Simulation summary

DFT-PBEsol gives InN2Zr3 (P63/mmc, #194) a volume of 15.2 Å³ per atom.
r2SCAN+rVV10 predicts that CdHgMg2S4 (I-42m, #121) has a volume of 23.8 Å³ per atom.